Simulation summary

formula; space group; method; result; measured
Sb3O4F; No. 13; r²SCAN shifted to the HSE06 gap; "refractive index along the b axis at 589 nm 2.09; refractive index at 589 nm in a direction 28° from the a axis 2.16; refractive index (589 nm, 27° from c) 2.26"; -
AuKI2; No. 166; r²SCAN shifted to the HSE06 gap + spin-orbit coupling; "n_o(589 nm) 1.66; n_c(589 nm) 2.01"; -
C6H12K2MnN8O16; No. 2; r²SCAN+U+rVV10 shifted to the HSE06 gap; "refractive index at 589 nm in a direction 37° from the a axis 1.49; refractive index at 589 nm normal to the ac plane 1.95; refractive index (589 nm, 48° from c) 2.28"; -
C13H17N3O; No. 9; r²SCAN+rVV10 shifted to the HSE06 gap; "refractive index at 589 nm in a direction 30° from the a axis 1.61; refractive index along the b axis at 589 nm 1.62; refractive index (589 nm, 22° from c) 1.73"; -
TmRuF7; P21/m; r²SCAN shifted to the HSE06 gap; "refractive index at 589 nm in a direction 5° from the a axis 1.59; refractive index along the b axis at 589 nm 1.60; refractive index approximately perpendicular to (001) at a wavelength of 589 nm 1.66"; -
åkermanite (MgCa2Si2O7); -; r²SCAN shifted to the HSE06 gap; "n_o(589 nm) 1.65; n_c(589 nm) 1.66"; refractive index = 1.632 (akermanite, at 589 nm, in the basal plane), refractive index = 1.64 (akermanite, at 589 nm, along c)
TaInF6; No. 166; r²SCAN shifted to the HSE06 gap; "n_o(589 nm) 1.68; n_c(589 nm) 1.71"; -
C5H14Cl2N2O3Pt; No. 2; r²SCAN+rVV10 shifted to the HSE06 gap; "refractive index (589 nm, 40° from c) 1.64; refractive index at 589 nm in a direction 23° from the a axis 1.78; refractive index (589 nm, 51° from c) 1.83"; -
Gd3AlCrS7; P1; r²SCAN shifted to the HSE06 gap; "refractive index (589 nm, 29° from c) 2.61; index of refraction at 589 nm along a principal axis tilted 12° from b 2.66; refractive index at 589 nm in a direction 19° from the a axis 3.00"; -
C3H3F3N4; No. 14; r²SCAN+rVV10 shifted to the HSE06 gap; "refractive index (589 nm, 16° from c) 1.45; refractive index along the b axis at 589 nm 1.70; refractive index at 589 nm in a direction 16° from the a axis 1.70"; -
InCuP2Se6; No. 163; r²SCAN+rVV10 shifted to the HSE06 gap; "n_o(589 nm) 3.64; n_c(589 nm) 2.89"; -
CuNaBr4; No. 14; r²SCAN+rVV10 shifted to the HSE06 gap; "refractive index at 589 nm in a direction 30° from the a axis 2.07; refractive index along the b axis at 589 nm 2.11; refractive index (589 nm, 59° from c) 2.93"; -
CoSCl; No. 12; r²SCAN+rVV10 shifted to the HSE06 gap; "index of refraction for 589 nm light polarized perpendicular to the bc-plane 2.58; n_c(589 nm) 3.21; refractive index along the b axis at 589 nm 3.21"; -
ZrFeSbO6; No. 149; r²SCAN+U shifted to the HSE06 gap; "n_o(589 nm) 2.16; n_c(589 nm) 2.11"; -
RbPbBr3; Pnma; r²SCAN+rVV10 shifted to the HSE06 gap; "refractive index for 589 nm light polarised parallel to the a-axis 2.05; refractive index along the b axis at 589 nm 2.13; n_c(589 nm) 2.09"; -
C14H14O4; No. 2; r²SCAN+rVV10 shifted to the HSE06 gap; "refractive index (589 nm, 31° from c) 1.60; index of refraction at 589 nm along a principal axis tilted 57° from b 1.89; index of refraction at 589 nm along a principal axis tilted 34° from b 2.07"; -
VLi2O2F; No. 12; r²SCAN+U shifted to the HSE06 gap; "refractive index (589 nm, 7° from c) 1.78; refractive index at 589 nm nearly parallel to a* 1.96; refractive index along the b axis at 589 nm 2.31"; -
VK4Cl6; No. 128; r²SCAN+U+rVV10 shifted to the HSE06 gap; "n_o(589 nm) 1.65; n_c(589 nm) 1.66"; -
MnP4O12; No. 4; r²SCAN+U shifted to the HSE06 gap; "refractive index along the b axis at 589 nm 1.72; refractive index at 589 nm in a direction 26° from the a axis 1.73; refractive index (589 nm, 38° from c) 1.87"; -
Pb2TlBr5; No. 140; r²SCAN shifted to the HSE06 gap + spin-orbit coupling; "n_o(589 nm) 2.64; n_c(589 nm) 2.56"; -
UGd3O4Cl4; No. 25; r²SCAN+U shifted to the HSE06 gap; "refractive index for 589 nm light polarised parallel to the a-axis 2.08; refractive index along the b axis at 589 nm 2.08; n_c(589 nm) 2.03"; -
NaSi2N3; No. 36; r²SCAN shifted to the HSE06 gap; "refractive index for 589 nm light polarised parallel to the a-axis 1.99; refractive index along the b axis at 589 nm 1.93; n_c(589 nm) 1.95"; -
Tm2Ba3O5F2; No. 139; r²SCAN shifted to the HSE06 gap; "n_o(589 nm) 1.86; n_c(589 nm) 1.84"; -
VLa3SrO8; No. 63; r²SCAN shifted to the HSE06 gap; "refractive index for 589 nm light polarised parallel to the a-axis 2.03; refractive index along the b axis at 589 nm 2.00; n_c(589 nm) 2.01"; -